According to r²SCAN+rVV10 shifted to the HSE06 gap, triclinic C13H10CrO5S (P-1, triclinic) has a theoretical onset energy in excess of the band gap Eg of 0.21 eV, a photon energy at which the direct absorption coefficient reaches 10 μm⁻¹ of 3.15 eV, an α at 589 nm (direct transitions only) of 0.00 per μm and an ideal solar cell efficiency for a 0.5 μm thick absorber with direct absorption only of 5.3 %. At the r²SCAN+U+rVV10 shifted to the HSE06 gap level, Rb3NaTi2Cl9 (Cm) shows a theoretical onset energy in excess of the band gap Eg of 0.03 eV, a photon energy at which the direct absorption coefficient reaches 10 μm⁻¹ of 0.92 eV, an α at 589 nm (direct transitions only) of 0.092 per μm and an ideal solar cell efficiency for a 0.5 μm thick absorber with direct absorption only of 14.3 %. According to r²SCAN shifted to the HSE06 gap, LaSiP3 (Pna21) has a theoretical onset energy in excess of the band gap Eg of 0.39 eV, a photon energy at which the direct absorption coefficient reaches 10 μm⁻¹ of 2.32 eV, an α at 589 nm (direct transitions only) of 6.2 per μm and an ideal solar cell efficiency for a 0.5 μm thick absorber with direct absorption only of 22.1 %. According to r²SCAN shifted to the HSE06 gap, monoclinic CaNF (C2/m, monoclinic) has a theoretical onset energy in excess of the band gap Eg of 0.21 eV, a photon energy at which the direct absorption coefficient reaches 10 μm⁻¹ of 2.75 eV, an α at 589 nm (direct transitions only) of 0.00 per μm and an ideal solar cell efficiency for a 0.5 μm thick absorber with direct absorption only of 16.2 %. At the r²SCAN+rVV10 shifted to the HSE06 gap level, tetragonal K2TlInSe4 (I-4, tetragonal) shows a theoretical onset energy in excess of the band gap Eg of 0.09 eV, a photon energy at which the direct absorption coefficient reaches 10 μm⁻¹ of 2.69 eV, an α at 589 nm (direct transitions only) of 2.2 per μm and an ideal solar cell efficiency for a 0.5 μm thick absorber with direct absorption only of 24.9 %. At the r²SCAN+U shifted to the HSE06 gap level, triclinic NaMo3O4(PO4)3 (P-1, triclinic) shows a theoretical onset energy in excess of the band gap Eg of 0.83 eV, a photon energy at which the direct absorption coefficient reaches 10 μm⁻¹ of 4.47 eV, an α at 589 nm (direct transitions only) of 0.00 per μm and an ideal solar cell efficiency for a 0.5 μm thick absorber with direct absorption only of 7.6 %. At the r²SCAN+rVV10 shifted to the HSE06 gap level, trigonal La2SnCl2 (P-3m1, trigonal) shows a theoretical onset energy in excess of the band gap Eg of 0.39 eV, a photon energy at which the direct absorption coefficient reaches 10 μm⁻¹ of 1.22 eV, an α at 589 nm (direct transitions only) of 30 per μm and an ideal solar cell efficiency for a 0.5 μm thick absorber with direct absorption only of 16.0 %. At the r²SCAN shifted to the HSE06 gap level, Sc6ReO12 (R-3) shows a theoretical onset energy in excess of the band gap Eg of 0.04 eV, a photon energy at which the direct absorption coefficient reaches 10 μm⁻¹ of 4.06 eV, an α at 589 nm (direct transitions only) of 0.016 per μm and an ideal solar cell efficiency for a 0.5 μm thick absorber with direct absorption only of 7.1 %. According to r²SCAN+rVV10 shifted to the HSE06 gap, tetragonal Pb9TiO11 (P4, tetragonal) has a theoretical onset energy in excess of the band gap Eg of 0.67 eV, a photon energy at which the direct absorption coefficient reaches 10 μm⁻¹ of 3.70 eV, an α at 589 nm (direct transitions only) of 0.00 per μm and an ideal solar cell efficiency for a 0.5 μm thick absorber with direct absorption only of 5.0 %. At the r²SCAN shifted to the HSE06 gap level, monoclinic CaPuO2Br (P2_1/m, monoclinic) shows a theoretical onset energy in excess of the band gap Eg of 0.05 eV, a photon energy at which the direct absorption coefficient reaches 10 μm⁻¹ of 2.67 eV, an α at 589 nm (direct transitions only) of 0.00 per μm and an ideal solar cell efficiency for a 0.5 μm thick absorber with direct absorption only of 10.3 %. According to r²SCAN+rVV10 shifted to the HSE06 gap, Ba3BAsS7 (Pnma) has a theoretical onset energy in excess of the band gap Eg of 0.42 eV, a photon energy at which the direct absorption coefficient reaches 10 μm⁻¹ of 4.05 eV, an α at 589 nm (direct transitions only) of 0.00 per μm and an ideal solar cell efficiency for a 0.5 μm thick absorber with direct absorption only of 5.1 %. According to r²SCAN shifted to the HSE06 gap, monoclinic LiOsO2F2 (P2_1/c, monoclinic) has a theoretical onset energy in excess of the band gap Eg of 0.12 eV, a photon energy at which the direct absorption coefficient reaches 10 μm⁻¹ of 2.11 eV, an α at 589 nm (direct transitions only) of 9.2 per μm and an ideal solar cell efficiency for a 0.5 μm thick absorber with direct absorption only of 19.8 %. According to r²SCAN shifted to the HSE06 gap, monoclinic K2Li2HfSe4 (C2/m, monoclinic) has a theoretical onset energy in excess of the band gap Eg of 0.07 eV, a photon energy at which the direct absorption coefficient reaches 10 μm⁻¹ of 3.27 eV, an α at 589 nm (direct transitions only) of 3.0 per μm and an ideal solar cell efficiency for a 0.5 μm thick absorber with direct absorption only of 22.8 %. According to r²SCAN+rVV10 shifted to the HSE06 gap, tetragonal K2RaSnPo4 (I-42m, tetragonal) has a theoretical onset energy in excess of the band gap Eg of 0.62 eV, a photon energy at which the direct absorption coefficient reaches 10 μm⁻¹ of 2.04 eV, an α at 589 nm (direct transitions only) of 20 per μm and an ideal solar cell efficiency for a 0.5 μm thick absorber with direct absorption only of 17.2 %. According to r²SCAN shifted to the HSE06 gap, monoclinic Li2MgRuO4 (P2/m, monoclinic) has a theoretical onset energy in excess of the band gap Eg of 0.78 eV, a photon energy at which the direct absorption coefficient reaches 10 μm⁻¹ of 3.32 eV, an α at 589 nm (direct transitions only) of 0.00 per μm and an ideal solar cell efficiency for a 0.5 μm thick absorber with direct absorption only of 8.5 %. According to r²SCAN+rVV10 shifted to the HSE06 gap, orthorhombic LiBiNpS4 (Imma, orthorhombic) has a theoretical onset energy in excess of the band gap Eg of 0.48 eV, a photon energy at which the direct absorption coefficient reaches 10 μm⁻¹ of 3.65 eV, an α at 589 nm (direct transitions only) of 0.21 per μm and an ideal solar cell efficiency for a 0.5 μm thick absorber with direct absorption only of 14.1 %.